Simulation summary

According to HISS+SOC, a neutral C-on-Si antisite (site 2 of 4) in SnSi7C8 (C2) (48-atom cell) has a computed largest Eg near the Fermi energy of 2.834 eV and a computed energy separation between the highest filled and lowest empty states of 2.834 eV. At the r2SCAN level, ThCr2Si2-type SrCo2Si2(100) (film thickness 5.8 Å) shows a workfunction of 3.66 eV. According to MS-B86bl, Mg2InPN4 (Pmn21, orthorhombic) has a CBM effective mass of 0.28 m₀. At the PET-MAD-S 1.6 (machine-learned potential) level, Fr2Se(110) (Fm-3m, cubic) (film thickness 8.9 Å) shows a surface energy of 0.18 J m⁻². According to r2SCAN, a neutral scandium monovacancy (site 1 of 4) in ordered Sc0.875Al0.125N (Pmmm, orthorhombic) (periodic cell with 32 atoms) (remark: doubtful: the moment doesn't fit the electron count, so bands are partly filled on this k-mesh) has a total spin moment per cell of 1.759 Bohr magnetons and a max. atomic spin moment ms of 0.335 Bohr magnetons. According to vdW-DF3-opt2, Zr2Ta2WC5 (C2/m) (remark: doubtful: it includes the strain energy of another functional's geometry) has an E_form of -0.67 eV/atom. According to WC, Pd2AsTe(11-20) (P-6m2, hexagonal) (film thickness 9.9 Å) (remark: doubtful: it includes the strain energy of another functional's geometry) has a surface energy of 0.78 J m⁻². According to rVV10, a neutral Mg vacancy (site 2 of 2) in MgZn2O3 (Amm2) (24-atom cell, from the pure elements) has an E_form of 7.64 eV.